First-principles data

r²SCAN on HSE06 geometries gives interstitial fluorine next to nitrogen substituting for oxygen in monoclinic ZrO₂ (charge -1, spin 1/2, on the O site with 3 Zr at a mean 2.09 Å, about C1 symmetry, nucleus: Zr with 6 O at 2.08 to 2.32 Å, 1 N at 2.12 Å and 1 F at 2.28 Å, 2.12 Å from the atom with the most spin) (remark: this charge is never the stable one) a net spin within the atom's Voronoi cell of 0.006 electrons.

r²SCAN on HSE06 geometries gives fluorine substituting for oxygen next to fluorine substituting for oxygen in C-type Y₂O₃ (charge +1, spin 1/2, about C1 symmetry, nucleus: Y with 4 O at 2.19 to 2.30 Å and 2 F at 2.32 to 2.42 Å, with the most spin) (remark: this charge is never the stable one) a net spin within the atom's Voronoi cell of 0.146 electrons.

rev-vdW-DF2 gives atomic C on the Al-terminated Al3Ta(110) surface (1.4 C atoms/nm², most stable site) a signed vertical distance of C above the clean slab's top atoms of 0.20 angstrom, a C–Al nearest-neighbour distance of 1.99 angstrom, a C–Ta nearest-neighbour distance of 2.04 angstrom and a Bader charge on C of -2.33 e.

HSE06 on r²SCAN geometries predicts that an O atom (bonded to 1 In and 2 Ga at 1.85 to 2.14 Å) in amorphous In-Ga oxide (In:Ga = 1:2) (defect-free, quenched sample 3) (remark: such values missed their lab check; a learned potential made the glass) has a NQCC C_Q for ¹⁷O of 4.50 MHz.

HSE06 on r²SCAN geometries gives an In atom (bonded to 6 O at 2.03 to 2.47 Å) in amorphous In-Ga-Zn oxide (In:Ga:Zn = 5:1:3) (defect-free, quenched sample 6) (remark: such values missed their lab check, which had only other elements; a learned potential made the glass) a ¹¹⁵In C_Q of -284 MHz.

r2SCAN predicts that the recoil ejection of Cl from the surface of pristine Pt(111) after an uptake of 1.2 Cl atoms nm⁻² (kick along the outward normal to the Cl atom, which has 3 Cl-Pt bonds to the surface and is outermost, 0.80 nm² cell at 0 K) has a mean length of its Cl-Pt bonds to the surface before the kick of 2.47 angstrom, a q_Bader of the kicked Cl (before the kick) of -0.30 e and a pre-recoil average Bader net charge of the platinum atoms bonded to it of 0.05 e.

RPBE gives substitutional Mg at the Al site of the Σ5 (310)[001] symmetric tilt grain boundary in CsCl-type IrAl (one solute atom per 0.85 nm²) (remark: not checked against measurements) a Rice-Wang change in cleavage work per impurity atom (negative when embrittling), impurity at its minimum-energy site on either cleaved surface of 0.03 eV.

rev-vdW-DF2 predicts that the band of the antisymmetric deformation of CH3 bonded to C (the higher in wavenumber of 2 such; 3 modes per cell) at the reacting site after the step AlMe2(OiPr) → AlMe(OiPr)* + Me* on uncovered (0001) face of ruthenium (1.0 nm² cell) (remark: not checked against measurements; the product may have lower forms) has a surface-normal component of the infrared intensity per cell of 3.5 km/mol.

r²SCAN-D4//ωB97X-D3(BJ) gives the exchange reaction Al(CH₃)₂Cl(g) + TiCl₄(g) → Al(CH₃)Cl₂(g) + Ti(CH₃)Cl₃(g) (remark: not checked against measurements; the saddle lies below the separated products; part of the path wasn't followed, so the barrier may be higher) a ΔH‡ (298 K, singlet, vs. separated reactants) of 5.7 kJ mol⁻¹.

rev-vdW-DF2//r²SCAN+rVV10 gives the reaction AsH2* + H* → AsH* + H2(g) (elimination from an adsorbed fragment; the group's H leaves with the other site's H, and its As atom bonds to that site) at two bonded surface atoms (In-AsH2 and P-H) on otherwise bare InP(110) (1.47 nm² cell) (remark: not checked against measurements; the surface rearranged as it relaxed) an E_rxn to fully separated products of 0.84 eV, a ΔE(ads. products), pre-desorption reaction energy of 0.80 eV and an E_des of the gaseous product of 0.04 eV.

LAK on r²SCAN geometries predicts that an In atom (neighbours O at 2.06, 2.12 and 2.28 Å; nearest metal Ga at 2.80 Å; 1.72 Å from the defect) at an O vacancy with one H 3.0 Å away (charge 0; as a hydroxyl; the missing O was bonded to 1 In and 2 Ga; the metals nearest to the vacant site are Ga at 1.4 Å, In at 1.7 Å, Ga at 1.7 Å, Ga at 3.3 Å and Ga at 3.4 Å) in amorphous In-Ga-Zn-O (In:Ga:Zn = 1:4:1) (remark: not checked against measurements; a learned potential made the glass; it may ionize in a larger cell; the isotropic part lacks core polarization) has a Fermi contact term for ¹¹⁵In of 4237 MHz, a smallest-magnitude principal value of the ¹¹⁵In hyperfine tensor of 4187 MHz, a principal hyperfine parameter A_ii of ¹¹⁵In (second largest in magnitude) of 4195 MHz and a principal value of A(¹¹⁵In) with the largest magnitude of 4330 MHz.

rev-vdW-DF2 gives the band of the Ga-O stretch of OH bonded to Ga (one mode per cell) at the reacting site after the step O-SiH3* + H2O → O-SiH2(OH)* + H2 (earlier: SiH3(NiPr2) binds at O-H and loses NiPr2 as HNiPr2) on amorphous InGaZnO₄ slab bearing 6.9 OH per square nanometer of surface (1.2 nm² cell) (remark: such values missed their lab check in r2SCAN+rVV10; one small patch, and a learned potential made the glass; the product may have lower forms) a harmonic wavenumber of 582 cm⁻¹.